DFT results

Task: estimate the r2SCAN result for tetragonal Al3Cr (I4/mmm).
Answer: density of states N(E) averaged over approximately E_F ± 0.4 eV 0.297 states/eV per atom, arithmetic mean of the Voigt and Reuss shear moduli 90.00 GPa, VRH Young's modulus 208.2 GPa, highest spin magnetic moment among all atomic sites 2.882 μB, polycrystalline Poisson's ratio ν (Hill average) 0.157 and longitudinal sound velocity v_l (polycrystalline) 7.676 km/s

Task: estimate the r2SCAN result for rhombohedral Ga7N2P2Sb3 (R3m).
Answer: density of states N(E) averaged over approximately E_F ± 0.4 eV 0.101 states/eV per atom